Relaxed structures from a DFT study of interstitial H in amorphous Ga-Sn oxide (Ga:Sn = 1:1)

They can include metastable forms and reference structures, such as a clean host or a free molecule. Learned potentials proposed many of the starting structures, and made any amorphous part.

A periodic cell (Ga28HO98Sn28, charge +1), relaxed in r2SCAN:
155
Lattice="12.3987 0 0 0 12.3987 0 0 0 12.3987" pbc="T T T"
O 0.513 10.963 0.146
O 12.112 5.953 0.194
Sn 3.64 10.068 0.273
O 9.351 4.852 0.399
H 10.753 7.766 0.354
Ga 11.258 10.216 0.398
Ga 3.015 4.502 0.532
Sn 6.167 0.717 0.654
O 1.353 3.707 0.744
Sn 1.213 7.408 0.663
O 11.281 3.141 0.836
Sn 9.323 2.71 0.893
O 9.589 0.671 0.962
O 7.343 2.434 1.019
Ga 1.401 12.317 0.955
Ga 5.786 8.075 1.322
O 11.918 8.56 1.259
O 7.108 5.125 1.427
O 2.313 8.908 1.424
O 7.102 9.44 1.42
O 2.92 11.508 1.594
O 4.969 1.971 1.711
O 4.45 4.58 1.67
Ga 6.094 3.557 1.824
Sn 12.332 4.705 1.831
O 8.943 7.676 1.929
O 0.425 1.042 1.954
O 4.708 9.656 2.17
O 10.716 10.689 2.168
O 7.149 12.24 2.159
O 1.457 6.071 2.276
Sn 8.887 5.658 2.383
Ga 9.252 11.932 2.447
O 10.935 5.844 2.847
O 5.531 7.065 2.845
O 9.235 3.656 2.855
Sn 6.376 10.619 3.016
Sn 11.851 9.357 3.135
Ga 3.966 2.04 3.208
O 2.627 3.273 3.348
Ga 4.775 5.401 3.259
Sn 3.018 10.402 3.291
Sn 1.152 1.955 3.513
O 12.177 3.473 3.486
O 9.894 0.807 3.573
O 8.436 10.611 3.607
O 0.862 10.729 3.596
O 6.046 4.055 3.697
Sn 8.532 8.567 3.682
O 2.811 0.666 3.798
Ga 2.04 6.817 3.945
O 0.421 7.831 3.941
O 4.812 11.329 4.041
O 8.313 6.573 4.242
Ga 10.484 3.514 4.269
O 2.972 8.606 4.317
O 6.644 8.967 4.263
O 10.427 8.479 4.352
O 3.719 6.221 4.461
O 5.161 1.711 4.561
Ga 5.158 7.789 4.644
Sn 11.482 6.571 4.802
Ga 6.576 2.938 5.122
O 0.485 1.145 5.228
O 1.009 5.805 5.228
O 7.738 1.454 5.423
O 10.404 5.022 5.373
O 2.717 11.055 5.388
Sn 4.118 0.238 5.478
Sn 9.679 0.526 5.462
Sn 0.608 11.508 5.524
O 10.307 2.43 5.789
O 7.905 4.199 5.934
Ga 7.668 6.002 5.926
O 5.903 6.548 5.946
O 11.039 11.474 5.859
O 4.766 9.017 6.101
O 0.712 9.545 6.14
Sn 2.742 9.157 6.351
O 3.118 1.665 6.626
Ga 1.764 5.154 6.755
O 11.378 7.227 6.758
O 5.849 2.642 6.854
O 3.547 4.763 6.943
O 5.559 11.975 6.852
Ga 1.177 1.604 6.954
Ga 9.336 3.524 6.958
O 0.993 3.445 7.082
O 8.682 12.172 7.056
O 2.758 7.29 7.2
Sn 7.048 1.042 7.289
O 1.361 12.178 7.32
Ga 4.149 3.056 7.361
Ga 11.937 8.889 7.37
O 8.546 6.775 7.484
Sn 4.673 6.431 7.692
O 7.703 9.708 7.667
Sn 5.567 9.993 7.695
Ga 10.306 6.266 7.948
O 10.56 4.447 8.043
O 3.413 10.169 7.984
Ga 9.162 10.791 8.15
O 8.453 2.448 8.16
O 11.986 1.641 8.274
O 10.431 9.44 8.254
O 5.835 7.996 8.419
O 0.95 5.523 8.493
O 5.713 5.085 8.609
Ga 7.674 8.065 8.614
O 0.81 8.864 8.695
Sn 12.346 3.629 8.82
Ga 2.379 11.462 8.823
O 6.726 0.989 9.243
O 4.155 2.887 9.159
Sn 1.633 7.215 9.298
Ga 11.748 0.258 9.486
O 5.897 10.486 9.548
O 9.925 11.901 9.541
O 3.59 0.23 9.574
O 3.534 6.799 9.602
O 11.031 6.89 9.57
O 0.734 11.471 9.672
Ga 7.812 2.451 9.902
Ga 10.43 8.615 10.017
O 1.307 2.694 10.099
Ga 5.093 4.215 10.131
O 8.555 8.68 10.177
O 8.765 5.68 10.369
Sn 5.52 12.157 10.386
O 11.567 3.984 10.644
Sn 3.19 1.928 10.668
O 6.788 3.652 10.797
Ga 0.911 10.003 10.862
O 2.746 10.242 10.905
O 11.462 9.717 10.968
O 1.157 7.998 11.116
O 11.459 0.867 11.224
O 9.099 2.151 11.199
Sn 10.565 5.637 11.255
O 5.424 5.664 11.332
Ga 4.143 6.925 11.326
Sn 9.37 0.106 11.43
O 5.066 1.419 11.437
O 3.677 3.712 11.442
O 7.366 12.364 11.549
Sn 7.372 5.402 11.761
Sn 0.235 2.443 11.874
O 10.105 7.622 12.009
O 1.892 1.181 12.064
O 4.691 8.388 12.234
O 7.077 7.337 12.349
O 9.405 10.531 12.316
O 5.121 11.394 12.302
O 2.756 6.243 12.35
Sn 8.396 8.774 12.386

A periodic cell (Ga28HO98Sn28, charge +1), relaxed in HSE06:
155
Lattice="12.3987 0 0 0 12.3987 0 0 0 12.3987" pbc="T T T"
O 0.49 10.976 0.13
O 12.1 5.951 0.197
Sn 3.636 10.055 0.285
O 9.361 4.838 0.408
H 10.745 7.757 0.356
Ga 11.255 10.198 0.393
Ga 3.019 4.494 0.535
Sn 6.171 0.71 0.651
O 1.345 3.718 0.737
Sn 1.212 7.397 0.653
O 11.285 3.134 0.829
Sn 9.329 2.703 0.892
Ga 1.392 12.317 0.941
O 9.582 0.662 0.961
O 7.356 2.422 1.026
Ga 5.795 8.065 1.311
O 11.926 8.556 1.262
O 7.123 5.106 1.421
O 2.309 8.887 1.396
O 7.095 9.43 1.394
O 2.891 11.482 1.597
O 4.994 1.956 1.723
O 4.455 4.561 1.676
Ga 6.106 3.544 1.833
Sn 12.329 4.704 1.825
O 8.92 7.652 1.926
O 0.441 1.024 1.976
O 7.137 12.213 2.143
O 4.699 9.663 2.174
O 10.72 10.676 2.161
O 1.434 6.082 2.276
Sn 8.896 5.646 2.376
Ga 9.25 11.912 2.445
O 9.253 3.656 2.85
O 10.936 5.832 2.848
O 5.542 7.064 2.833
Sn 6.373 10.6 3
Sn 11.861 9.357 3.125
Ga 3.979 2.031 3.209
Ga 4.79 5.407 3.247
O 2.632 3.25 3.338
Sn 3.032 10.435 3.313
Sn 1.164 1.948 3.51
O 12.187 3.466 3.472
O 9.86 0.775 3.587
O 8.425 10.575 3.567
O 0.859 10.717 3.624
O 6.046 4.051 3.701
Sn 8.531 8.548 3.666
O 2.83 0.659 3.798
Ga 2.036 6.832 3.94
O 0.417 7.841 3.951
O 4.828 11.33 4.043
O 8.317 6.565 4.238
O 6.649 8.953 4.241
Ga 10.502 3.536 4.267
O 10.427 8.473 4.317
O 2.965 8.635 4.319
O 3.726 6.251 4.428
O 5.163 1.715 4.57
Ga 5.161 7.791 4.64
Sn 11.486 6.583 4.796
Ga 6.578 2.941 5.135
O 0.516 1.148 5.224
O 1.014 5.827 5.237
O 7.742 1.467 5.448
O 10.423 5.038 5.363
O 2.726 11.072 5.391
Sn 4.128 0.244 5.477
Sn 9.68 0.54 5.472
Sn 0.612 11.514 5.534
O 10.299 2.44 5.777
O 7.907 4.209 5.947
Ga 7.665 6.009 5.925
O 5.899 6.556 5.948
O 11.051 11.514 5.871
O 4.775 9.04 6.092
O 0.731 9.567 6.17
Sn 2.755 9.172 6.345
O 3.132 1.668 6.627
O 11.36 7.241 6.746
Ga 1.762 5.152 6.755
O 5.561 11.982 6.848
O 5.848 2.64 6.86
O 3.543 4.771 6.94
Ga 1.191 1.613 6.951
Ga 9.328 3.515 6.966
O 0.998 3.449 7.097
O 8.688 12.187 7.062
O 2.791 7.315 7.202
Sn 7.044 1.045 7.297
O 1.366 12.192 7.319
Ga 4.152 3.067 7.368
Ga 11.944 8.885 7.374
O 8.542 6.784 7.483
Sn 4.67 6.444 7.689
O 7.698 9.734 7.689
Sn 5.562 10.004 7.692
Ga 10.303 6.265 7.937
O 10.565 4.447 8.028
O 3.411 10.187 7.971
O 8.441 2.446 8.169
Ga 9.17 10.806 8.153
O 12.007 1.651 8.293
O 10.437 9.452 8.252
O 5.837 8.008 8.396
O 0.955 5.533 8.491
O 5.681 5.093 8.608
Ga 7.672 8.081 8.605
O 0.803 8.834 8.7
Sn 12.348 3.635 8.822
Ga 2.374 11.473 8.816
O 6.715 0.984 9.245
O 4.142 2.891 9.165
Sn 1.644 7.21 9.302
Ga 11.755 0.267 9.501
O 5.865 10.503 9.537
O 3.573 0.232 9.599
O 3.534 6.811 9.607
O 10.998 6.881 9.569
O 9.93 11.902 9.559
O 0.726 11.457 9.659
Ga 7.801 2.44 9.91
Ga 10.427 8.612 10.005
O 1.31 2.721 10.111
Ga 5.09 4.215 10.132
O 8.555 8.666 10.177
O 8.76 5.663 10.399
Sn 5.505 12.158 10.395
O 11.565 4 10.634
Sn 3.186 1.933 10.675
O 6.786 3.656 10.791
Ga 0.91 9.999 10.866
O 2.738 10.235 10.931
O 11.47 9.683 10.973
O 1.164 7.976 11.11
O 11.459 0.893 11.223
O 9.084 2.135 11.208
Sn 10.556 5.635 11.262
O 5.425 5.661 11.332
Ga 4.14 6.918 11.332
Sn 9.361 0.102 11.437
O 5.059 1.411 11.444
O 3.681 3.704 11.448
O 7.36 12.363 11.547
Sn 7.364 5.394 11.768
Sn 0.234 2.462 11.862
O 10.097 7.616 12.02
O 1.879 1.197 12.063
O 4.687 8.379 12.242
O 7.082 7.327 12.343
O 9.405 10.514 12.3
O 5.102 11.4 12.303
O 2.76 6.232 12.359
Sn 8.394 8.763 12.375

A periodic cell (Ga28HO98Sn28, charge -1), relaxed in r2SCAN:
155
Lattice="12.3987 0 0 0 12.3987 0 0 0 12.3987" pbc="T T T"
O 7.136 7.288 0.017
Sn 8.509 8.694 0.146
O 0.532 10.947 0.177
O 12.185 5.934 0.253
Sn 3.672 10.048 0.282
Ga 11.281 10.114 0.409
Ga 2.996 4.52 0.5
O 9.415 4.871 0.466
Sn 6.186 0.68 0.664
Sn 1.217 7.41 0.712
O 1.377 3.684 0.776
Sn 9.346 2.675 0.901
O 11.313 3.116 0.852
O 9.611 0.645 0.982
O 7.354 2.369 1.014
Ga 1.427 12.306 0.963
O 7.065 4.996 1.246
Ga 5.832 8.037 1.317
O 12.022 8.577 1.319
O 2.37 8.889 1.435
O 7.087 9.452 1.372
O 4.415 4.573 1.639
O 2.95 11.496 1.599
O 4.949 1.94 1.688
Ga 6.061 3.523 1.742
Sn 12.348 4.696 1.877
O 0.48 1.021 1.997
O 8.928 7.696 2.114
O 4.729 9.64 2.172
O 10.777 10.677 2.176
O 7.158 12.213 2.172
Sn 8.863 5.582 2.347
O 1.505 6.034 2.297
Ga 9.328 11.887 2.463
O 9.321 3.499 2.81
O 5.528 7.023 2.836
O 10.915 5.799 2.905
Sn 6.412 10.575 3.007
Sn 11.966 9.372 3.147
Ga 4.729 5.373 3.237
Ga 4.048 2.058 3.25
Sn 3.066 10.397 3.305
O 2.7 3.275 3.435
Sn 1.231 1.941 3.534
O 12.249 3.437 3.495
O 9.97 0.735 3.614
O 5.959 3.981 3.649
O 0.932 10.759 3.628
H 7.841 5.621 3.68
O 8.448 10.63 3.657
O 2.882 0.661 3.801
Sn 8.637 8.616 3.902
Ga 1.986 6.752 4.011
O 0.406 7.765 3.975
O 4.85 11.296 4.061
Ga 10.538 3.436 4.231
O 6.651 8.925 4.228
O 2.974 8.607 4.327
O 10.583 8.697 4.417
O 3.707 6.212 4.459
O 5.238 1.665 4.58
Ga 5.153 7.778 4.632
Sn 11.311 6.613 4.862
Ga 6.608 2.99 5.127
O 8.838 7.084 5.124
O 0.542 1.14 5.246
O 0.931 5.771 5.272
O 7.785 1.507 5.432
O 10.458 4.885 5.395
O 2.744 11.06 5.422
Sn 4.151 0.226 5.487
Sn 9.701 0.508 5.5
Sn 0.635 11.507 5.567
O 10.349 2.391 5.793
O 7.884 4.291 5.955
O 5.892 6.555 5.956
O 11.082 11.508 5.975
O 4.774 9.024 6.093
Ga 7.682 6.116 6.152
O 0.705 9.543 6.164
Sn 2.74 9.148 6.358
O 3.14 1.669 6.619
O 5.862 2.666 6.85
Ga 1.728 5.15 6.772
O 11.334 7.205 6.835
Ga 9.395 3.595 6.875
O 3.514 4.757 6.931
O 5.584 11.992 6.865
Ga 1.196 1.607 6.985
O 0.991 3.432 7.132
O 2.759 7.272 7.136
O 8.667 12.146 7.063
Sn 7.08 1.077 7.283
Ga 4.156 3.074 7.348
Ga 11.914 8.883 7.406
O 1.395 12.187 7.354
Sn 4.624 6.457 7.673
O 7.691 9.696 7.659
Sn 5.572 9.999 7.683
O 8.473 6.702 7.812
O 3.429 10.167 7.986
O 8.496 2.492 8.113
O 10.568 4.463 8.072
Ga 10.274 6.284 8.097
Ga 9.159 10.765 8.182
O 11.99 1.637 8.309
O 10.421 9.42 8.316
O 5.792 8.011 8.439
O 5.663 5.077 8.537
O 0.956 5.505 8.528
Ga 7.626 8.117 8.728
O 0.854 8.865 8.675
Ga 2.408 11.45 8.847
Sn 12.322 3.634 8.86
O 4.157 2.868 9.146
O 6.779 1.005 9.238
Sn 1.531 7.198 9.38
Ga 11.752 0.248 9.509
O 5.901 10.502 9.533
O 9.921 11.919 9.546
O 3.616 0.227 9.587
O 3.465 6.842 9.584
O 11.128 6.917 9.631
O 0.769 11.495 9.699
Ga 7.888 2.471 9.868
O 1.324 2.702 10.115
Ga 5.099 4.214 10.08
Ga 10.377 8.593 10.169
O 8.495 8.783 10.217
O 8.848 5.601 10.396
Sn 5.563 12.174 10.38
Sn 3.21 1.924 10.68
O 6.8 3.653 10.718
O 11.596 4.044 10.694
O 11.466 9.808 10.938
Ga 0.918 10.032 10.896
O 2.764 10.223 10.915
O 11.479 0.866 11.243
O 9.116 2.121 11.207
O 5.442 5.715 11.202
O 1.113 8.025 11.166
Ga 4.134 6.944 11.287
O 5.095 1.426 11.437
O 3.7 3.726 11.424
Sn 10.604 5.75 11.373
Sn 9.39 0.056 11.461
O 7.382 12.337 11.549
Sn 7.371 5.395 11.692
Sn 0.247 2.459 11.879
O 10.124 7.695 11.934
O 1.908 1.179 12.072
O 4.724 8.368 12.23
O 2.745 6.256 12.311
O 5.12 11.399 12.286
O 9.432 10.52 12.373

A periodic cell (Ga28HO98Sn28, charge -1), relaxed in HSE06:
155
Lattice="12.3987 0 0 0 12.3987 0 0 0 12.3987" pbc="T T T"
O 7.124 7.282 0.001
Sn 8.497 8.68 0.123
O 12.176 5.919 0.232
O 0.516 10.944 0.159
Sn 3.656 10.038 0.291
Ga 11.287 10.082 0.41
Ga 3.006 4.505 0.51
O 9.439 4.848 0.474
Sn 6.184 0.679 0.668
Sn 1.219 7.385 0.687
O 11.319 3.092 0.836
O 1.372 3.684 0.754
Sn 9.354 2.656 0.908
Ga 1.408 12.3 0.943
O 9.608 0.625 0.993
O 7.365 2.361 1.021
O 7.084 4.985 1.242
Ga 5.831 8.041 1.301
O 12.04 8.552 1.322
O 7.082 9.445 1.344
O 2.365 8.853 1.391
O 2.911 11.472 1.599
O 4.97 1.94 1.702
O 4.426 4.56 1.652
Ga 6.081 3.516 1.76
Sn 12.337 4.676 1.847
O 0.485 0.988 2.02
O 8.9 7.67 2.087
O 4.719 9.674 2.163
O 10.831 10.662 2.182
O 7.13 12.21 2.169
Sn 8.893 5.57 2.326
O 1.472 6.016 2.277
Ga 9.382 11.855 2.473
O 9.351 3.49 2.799
O 5.526 7.045 2.825
O 10.942 5.794 2.887
Sn 6.412 10.574 2.979
Sn 12.014 9.35 3.136
Ga 4.047 2.044 3.246
Ga 4.768 5.392 3.228
Sn 3.104 10.467 3.339
O 2.688 3.242 3.413
Sn 1.229 1.925 3.529
O 12.252 3.426 3.474
O 9.952 0.707 3.641
O 8.461 10.585 3.591
O 5.985 3.997 3.656
H 7.922 5.606 3.688
O 0.956 10.73 3.67
O 2.896 0.646 3.804
Sn 8.618 8.59 3.859
Ga 1.978 6.678 3.986
O 0.477 7.781 4.014
O 4.878 11.324 4.068
Ga 10.553 3.476 4.231
O 6.635 8.945 4.19
O 10.593 8.607 4.323
O 3.088 8.662 4.33
O 3.692 6.211 4.417
O 5.227 1.693 4.594
Ga 5.109 7.84 4.61
Sn 11.352 6.62 4.838
Ga 6.607 3.001 5.144
O 8.758 7.141 5.148
O 0.568 1.139 5.247
O 0.925 5.74 5.269
O 10.449 4.936 5.363
O 2.763 11.094 5.443
Sn 4.171 0.245 5.501
Sn 9.715 0.537 5.523
O 7.79 1.529 5.464
Sn 0.647 11.513 5.584
O 10.333 2.427 5.788
O 5.844 6.587 5.948
O 7.868 4.321 5.979
O 11.097 11.538 5.973
O 4.805 9.075 6.123
Ga 7.637 6.148 6.163
O 0.737 9.566 6.198
Sn 2.774 9.177 6.353
O 3.152 1.68 6.622
Ga 1.716 5.131 6.776
O 11.328 7.226 6.807
O 5.861 2.663 6.861
Ga 9.357 3.595 6.891
O 3.499 4.767 6.93
O 5.59 12.01 6.879
Ga 1.214 1.612 6.985
O 0.982 3.427 7.149
O 2.784 7.309 7.13
O 8.685 12.167 7.074
Sn 7.078 1.081 7.298
Ga 4.161 3.094 7.357
Ga 11.925 8.884 7.413
O 1.396 12.204 7.364
Sn 4.617 6.478 7.667
O 7.682 9.733 7.708
Sn 5.57 10.016 7.711
O 8.463 6.715 7.818
O 10.564 4.471 8.042
O 3.422 10.187 7.993
O 8.48 2.491 8.133
Ga 10.27 6.294 8.058
Ga 9.169 10.78 8.191
O 11.989 1.642 8.328
O 10.425 9.43 8.312
O 5.796 8.018 8.44
O 5.621 5.077 8.522
O 0.946 5.515 8.518
Ga 7.623 8.132 8.734
O 0.84 8.841 8.691
Sn 12.305 3.632 8.856
Ga 2.401 11.457 8.861
O 6.773 0.991 9.248
O 4.141 2.872 9.152
Sn 1.547 7.191 9.369
Ga 11.75 0.253 9.527
O 3.6 0.233 9.616
O 3.466 6.845 9.582
O 11.082 6.902 9.618
O 5.861 10.511 9.555
O 9.921 11.912 9.575
O 0.751 11.477 9.689
Ga 7.873 2.453 9.89
O 1.321 2.721 10.115
Ga 5.092 4.213 10.075
Ga 10.372 8.578 10.165
O 8.494 8.773 10.231
O 8.828 5.583 10.427
Sn 5.546 12.177 10.401
Sn 3.204 1.931 10.687
O 6.791 3.656 10.709
O 11.578 4.044 10.676
O 11.47 9.766 10.946
Ga 0.914 10.015 10.89
O 2.75 10.222 10.93
O 1.123 7.993 11.148
O 11.476 0.881 11.247
O 9.099 2.093 11.226
O 5.436 5.711 11.193
Ga 4.128 6.939 11.29
O 5.089 1.425 11.446
O 3.701 3.716 11.43
Sn 10.587 5.744 11.367
Sn 9.376 0.039 11.481
O 7.372 12.328 11.561
Sn 7.35 5.388 11.696
Sn 0.244 2.469 11.854
O 10.111 7.679 11.934
O 1.891 1.187 12.065
O 4.713 8.366 12.229
O 2.753 6.235 12.314
O 5.089 11.414 12.295
O 9.441 10.5 12.383

A periodic cell (Ga28HO98Sn28, charge +1), relaxed in r2SCAN:
155
Lattice="12.3987 0 0 0 12.3987 0 0 0 12.3987" pbc="T T T"
O 7.118 7.333 0.034
O 12.133 5.957 0.246
O 0.493 10.902 0.225
Sn 3.681 10.062 0.29
O 9.366 4.841 0.426
Ga 11.231 10.066 0.399
Ga 3.026 4.524 0.541
Sn 6.193 0.704 0.656
Sn 1.202 7.424 0.714
O 1.379 3.701 0.757
Sn 9.347 2.682 0.866
O 11.304 3.119 0.864
O 9.602 0.651 0.961
O 7.36 2.425 1.033
Ga 1.392 12.289 0.968
Ga 5.832 8.082 1.396
O 11.934 8.528 1.38
O 7.12 5.118 1.451
O 2.375 8.9 1.464
O 2.946 11.502 1.602
O 4.994 1.948 1.728
O 4.46 4.579 1.685
H 10.237 7.588 1.701
O 7.372 9.228 1.712
Ga 6.095 3.545 1.831
Sn 12.364 4.685 1.849
O 9.263 7.55 1.859
O 0.439 1.013 1.988
O 7.18 12.176 2.129
O 4.819 9.669 2.166
O 10.64 10.599 2.165
O 1.472 6.071 2.311
Sn 8.901 5.519 2.43
Ga 9.269 11.926 2.459
O 9.256 3.56 2.875
O 10.953 5.79 2.87
O 5.532 7.053 2.889
Sn 6.41 10.634 3.117
Ga 3.98 2.022 3.216
Sn 11.87 9.396 3.209
Ga 4.764 5.387 3.287
Sn 3.028 10.395 3.3
O 2.646 3.257 3.358
Sn 1.172 1.937 3.532
O 12.205 3.455 3.509
O 9.935 0.802 3.576
Sn 8.525 8.615 3.567
O 0.874 10.765 3.615
O 6.049 4.044 3.705
O 8.456 10.681 3.732
O 2.824 0.651 3.814
Ga 2.042 6.817 3.98
O 0.42 7.835 3.999
O 8.275 6.586 4.125
O 4.806 11.325 4.065
Ga 10.517 3.453 4.287
O 10.392 8.45 4.302
O 2.967 8.613 4.322
O 6.683 8.964 4.336
O 3.72 6.218 4.492
O 5.167 1.695 4.574
Ga 5.187 7.783 4.676
Sn 11.49 6.544 4.814
Ga 6.577 2.926 5.13
O 1.012 5.78 5.248
O 0.502 1.155 5.258
O 10.37 5.004 5.348
O 7.739 1.437 5.423
O 2.721 11.054 5.415
Sn 4.109 0.241 5.506
Sn 9.668 0.489 5.456
Sn 0.623 11.52 5.558
O 10.309 2.395 5.809
O 11.048 11.451 5.837
O 7.911 4.195 5.906
Ga 7.691 6.002 5.863
O 5.927 6.536 5.951
O 4.76 9.021 6.097
O 0.711 9.551 6.154
Sn 2.737 9.147 6.372
O 3.119 1.669 6.653
O 11.378 7.222 6.748
Ga 1.782 5.172 6.79
O 5.858 2.642 6.864
Ga 9.342 3.524 6.95
O 5.564 11.983 6.857
Ga 1.172 1.625 6.99
O 3.563 4.755 6.963
O 0.998 3.465 7.121
O 8.699 12.175 7.08
O 2.78 7.269 7.19
Sn 7.063 1.043 7.3
Ga 4.16 3.051 7.388
O 8.558 6.765 7.433
Ga 11.947 8.874 7.393
O 1.359 12.189 7.351
O 7.698 9.714 7.584
Sn 4.678 6.43 7.703
Sn 5.576 10.003 7.681
Ga 10.31 6.265 7.948
O 10.568 4.449 8.027
O 3.428 10.174 7.992
O 8.451 2.464 8.161
Ga 9.163 10.764 8.158
O 12 1.658 8.306
O 10.438 9.422 8.265
O 5.834 8.003 8.401
O 0.978 5.534 8.53
Ga 7.677 8.07 8.519
O 5.711 5.098 8.645
O 0.858 8.862 8.682
Ga 2.394 11.465 8.83
Sn 12.34 3.659 8.857
O 6.722 1.011 9.25
O 4.167 2.882 9.186
Sn 1.619 7.221 9.372
Ga 11.761 0.256 9.496
O 11.073 6.891 9.535
O 5.938 10.503 9.528
O 9.935 11.909 9.531
O 3.604 0.227 9.592
O 3.537 6.847 9.637
O 0.774 11.503 9.715
Ga 7.825 2.457 9.909
O 1.319 2.717 10.124
Ga 10.436 8.591 10.069
O 8.504 8.769 10.061
Ga 5.101 4.217 10.16
O 8.777 5.677 10.385
Sn 5.537 12.159 10.385
Sn 3.193 1.923 10.692
O 11.572 4.05 10.678
O 6.797 3.645 10.822
O 11.46 9.808 10.929
Ga 0.916 10.044 10.915
O 2.76 10.229 10.944
O 11.471 0.871 11.233
O 9.118 2.141 11.197
O 1.112 8.025 11.166
Sn 10.577 5.758 11.307
Sn 9.397 0.085 11.427
O 5.447 5.675 11.362
Ga 4.17 6.944 11.357
O 5.061 1.398 11.464
O 3.696 3.712 11.466
O 7.386 12.382 11.537
Sn 7.396 5.393 11.776
O 10.101 7.736 11.838
Sn 0.24 2.457 11.876
O 1.882 1.163 12.076
Sn 8.414 8.762 12.208
O 4.766 8.393 12.272
O 9.373 10.523 12.302
O 5.185 11.354 12.302
O 2.764 6.272 12.37

A periodic cell (Ga28HO98Sn28, charge +1), relaxed in HSE06:
155
Lattice="12.3987 0 0 0 12.3987 0 0 0 12.3987" pbc="T T T"
O 7.12 7.326 0.026
O 12.12 5.954 0.247
O 0.475 10.915 0.207
Sn 3.673 10.047 0.303
O 9.377 4.824 0.438
Ga 11.229 10.055 0.39
Ga 3.032 4.515 0.544
Sn 6.195 0.697 0.655
O 1.372 3.713 0.75
Sn 1.202 7.411 0.703
Sn 9.354 2.673 0.868
O 11.308 3.111 0.857
O 9.594 0.641 0.96
O 7.372 2.413 1.041
Ga 1.385 12.289 0.954
O 7.136 5.1 1.448
Ga 5.836 8.082 1.389
O 11.945 8.527 1.372
O 2.369 8.877 1.437
O 2.918 11.474 1.609
O 5.018 1.934 1.741
O 4.465 4.561 1.691
H 10.225 7.572 1.698
O 7.374 9.213 1.69
Ga 6.108 3.532 1.842
Sn 12.362 4.684 1.844
O 9.258 7.526 1.86
O 0.455 0.996 2.006
O 7.165 12.152 2.115
O 4.815 9.672 2.169
O 10.647 10.591 2.152
O 1.451 6.08 2.311
Sn 8.913 5.506 2.425
Ga 9.266 11.906 2.458
O 9.276 3.561 2.874
O 10.957 5.778 2.872
O 5.549 7.053 2.879
Sn 6.408 10.616 3.105
Ga 3.992 2.011 3.217
Sn 11.876 9.394 3.188
O 2.65 3.232 3.348
Ga 4.781 5.395 3.275
Sn 3.037 10.432 3.327
Sn 1.182 1.929 3.529
O 12.216 3.449 3.496
Sn 8.523 8.598 3.545
O 9.902 0.768 3.592
O 0.863 10.753 3.646
O 6.05 4.04 3.709
O 8.444 10.645 3.695
O 2.842 0.642 3.813
Ga 2.039 6.834 3.971
O 0.416 7.848 4.003
O 8.28 6.577 4.114
O 4.821 11.326 4.069
Ga 10.537 3.485 4.29
O 10.392 8.45 4.264
O 2.954 8.647 4.322
O 6.689 8.95 4.313
O 3.728 6.251 4.457
O 5.168 1.699 4.585
Ga 5.195 7.783 4.672
Sn 11.495 6.562 4.805
Ga 6.579 2.93 5.143
O 0.531 1.156 5.254
O 10.389 5.028 5.342
O 1.017 5.808 5.256
O 2.727 11.072 5.416
Sn 4.117 0.249 5.506
Sn 9.672 0.51 5.472
O 7.743 1.453 5.45
Sn 0.622 11.525 5.571
O 10.303 2.412 5.8
O 7.916 4.206 5.919
Ga 7.692 6.009 5.859
O 11.058 11.498 5.869
O 5.925 6.54 5.95
O 4.769 9.043 6.086
O 0.73 9.572 6.189
Sn 2.751 9.161 6.364
O 3.131 1.674 6.652
O 11.364 7.239 6.735
Ga 1.779 5.172 6.788
O 5.856 2.641 6.87
O 5.564 11.991 6.854
Ga 1.184 1.634 6.985
Ga 9.331 3.515 6.962
O 3.558 4.765 6.958
O 1.001 3.47 7.134
O 8.701 12.191 7.086
O 2.813 7.295 7.188
Sn 7.056 1.045 7.309
O 1.367 12.206 7.348
Ga 4.162 3.064 7.394
O 8.556 6.776 7.428
Ga 11.953 8.872 7.403
O 7.693 9.743 7.607
Sn 4.676 6.442 7.697
Sn 5.57 10.013 7.678
Ga 10.31 6.265 7.931
O 10.572 4.448 8.014
O 3.425 10.192 7.978
O 8.437 2.463 8.173
Ga 9.176 10.78 8.156
O 12.02 1.668 8.323
O 10.441 9.43 8.267
O 5.836 8.013 8.374
O 0.982 5.544 8.528
Ga 7.675 8.087 8.508
O 5.678 5.104 8.642
O 0.852 8.832 8.692
Ga 2.389 11.478 8.821
Sn 12.342 3.663 8.859
O 4.155 2.886 9.191
O 6.713 1.001 9.253
Sn 1.63 7.213 9.378
Ga 11.766 0.266 9.511
O 11.039 6.878 9.532
O 5.899 10.515 9.52
O 9.941 11.911 9.549
O 3.587 0.229 9.616
O 3.538 6.857 9.643
O 0.766 11.488 9.699
Ga 7.812 2.445 9.92
O 1.322 2.739 10.135
Ga 10.43 8.579 10.066
O 8.5 8.747 10.063
Ga 5.097 4.218 10.16
O 8.771 5.654 10.418
Sn 5.521 12.158 10.396
Sn 3.191 1.929 10.699
O 11.571 4.061 10.668
O 6.793 3.65 10.818
O 11.468 9.772 10.932
Ga 0.916 10.038 10.914
O 2.752 10.22 10.968
O 11.47 0.895 11.233
O 9.101 2.123 11.208
O 1.119 7.999 11.162
Sn 10.567 5.751 11.313
Sn 9.385 0.08 11.433
O 5.447 5.672 11.361
Ga 4.169 6.939 11.364
O 5.056 1.391 11.471
O 3.698 3.705 11.47
O 7.376 12.375 11.539
Sn 7.386 5.385 11.787
O 10.088 7.724 11.838
Sn 0.239 2.472 11.866
O 1.872 1.179 12.076
Sn 8.412 8.748 12.195
O 4.764 8.388 12.278
O 9.371 10.505 12.28
O 5.159 11.364 12.305
O 2.77 6.26 12.379
